Calculated properties

DD-r²SCAN gives an interstitial iron atom (Fe_{i}) in m-HfO2 (N↑ − N↓ equivalent to 3 μB at q = +3 and 4 μB at q = +2) (remark: a lower electronic state was found; such barriers missed their lab check, and real ones can be far lower) a classical electron trapping barrier from configuration-coordinate potential energy curves, defect charge +3 before capture of 1.64 eV and a Marcus electron-capture barrier, q = +3 of 1.71 eV.
PBEsol gives a (110) BaTiO3/BaSnO3 perovskite SL (3 and 1 cation planes in turn, stress-free, space group Pmm2, pseudocubic axes a ≤ b) (remark: the same calculation in PBEsol on the r2SCAN+rVV10 structure missed its lab check) an optical dielectric constant along the a axis of 5.75, a high-frequency relative permittivity ε∞ in the b direction of 5.75 and a cc component of the high-frequency dielectric tensor ε∞ of 5.28.
r²SCAN on HSE06 geometries gives a pair made of a sulfur substitutional on oxygen and a hafnium substitutional on silicon (S_{O}–Hf_{Si}) in α-quartz SiO2 (P3221) (charge +3, spin 1/2, about C1 symmetry, nucleus: S with 1 O at 1.58 Å and 1 Si at 2.34 Å, part of the defect and with the most spin) (remark: the sign means little, as η is near 1) a ³³S quadrupolar coupling constant CQ of 35.9 MHz.
r²SCAN predicts that a Ga atom (neighbours O at 1.83, 1.83 and 1.85 Å; H at 1.61 Å; nearest metal Zn at 2.89 Å; 1.61 Å from the defect) at an O vacancy holding two H (charge +2; as one H on metal and a hydroxyl; the missing O was bonded to 1 Ga and 3 Zn; nearest metals Ga at 1.8 Å, Zn at 1.9 Å, Zn at 2.5 Å, Ga at 3.2 Å and Zn at 3.2 Å) in amorphous gallium zinc oxide with an atomic Ga:Zn ratio of 1:5 (remark: not checked against measurements; a learned potential made the glass; without the cell's charged background, about 0.2 eV higher per unit of positive charge; with the core hole its sign may differ) has a Ga 1s binding energy shift in the initial-state approximation, relative to the Ga mean in the pristine film of 0.53 eV and an initial-state Ga 1s core-level binding energy shift relative to the same atom in the defect-free structure of 0.29 eV.
r²SCAN with a full core hole gives an O atom (neighbours Ga at 1.87 Å (which has 5 O), Ga at 2.06 Å (5 O), In at 2.24 Å (5 O), In at 2.51 Å (6 O)) in amorphous indium gallium oxide with an atomic In:Ga ratio of 1:2 (defect-free quenched configuration #5, spectral broadening 1 eV, measured ZnO peak used as the energy calibration standard) (remark: such values missed their lab check; a learned potential made the glass) an O K-edge onset energy (σ = 0.25 Mb) of 532.26 eV, an O K-edge absorption centroid position in the 528–548 eV window of 538.27 eV, an energy position of peak 1 of 3 in the O K-edge X-ray absorption near-edge structure of 533.9 eV, a position of the 2nd of 3 oxygen K-edge absorption peaks of 535.8 eV and an O K-edge XAS peak energy E_peak (3rd of 3) of 537.5 eV.
harmonic transition-state theory on optB88-vdW//rev-vdW-DF2 predicts that the ALD surface step Ir(CH2CHCH2)(CO)3* + O* → Ir(CO)3* + CH2CH(CH2)O* on Ir(111) with 7.4 nm⁻² of preadsorbed O (slab cell with a surface area of 1.61 nm²) (remark: the same calculation in rev-vdW-DF2 missed its lab check on clean surfaces' barriers; a ligand is bound by another atom than usual; an adsorbed state may be short-lived; the barrier may be far too high, as the path may not begin at the reactant's lowest pose; a lower path, on which other bonds change too, may exist; the barrier may be too low, as DFT didn't follow the whole path; a lower path may have been missed; may be too fast, as any rise to the separated fragments isn't counted) has a log10 of the site-normalized forward rate constant in s⁻¹ at unit coverages, 200 °C of -15.4, a log10 of the site-normalized forward rate constant in s⁻¹ at unit coverages, 300 °C of -10.2 and a log10 of the site-normalized forward rate constant in s⁻¹ at unit coverages, 400 °C of -6.5.
HSE06 predicts that an indium-on-phosphorus antisite defect (In_{P}) in zinc-blende InP (F-43m) (charge -1, spin 1/2, about Cs symmetry, nucleus: In with 3 P at 2.54 to 2.56 Å and 1 In at 2.79 Å, 2.79 Å from the atom with the most spin) (remark: the isotropic part lacks core polarization) has a ¹¹⁵In hyperfine A-tensor eigenvalue with the smallest absolute value of 885 MHz, an indium-115 hyperfine tensor eigenvalue with the second-largest absolute value of 888 MHz and a largest-magnitude principal value of the ¹¹⁵In hyperfine tensor of 1218 MHz.
optB88-vdW//rev-vdW-DF2 predicts that the reaction Hf(MeCp)2(NH2)* → Hf(MeCp)(NH2)* + (MeCp)* on Hf/N-terminated HfN(100) (remark: the same calculation in rev-vdW-DF2 missed its lab check; only an estimate, as no saddle converged) has a reaction barrier measured from the adsorbed reactant of 0.17 eV.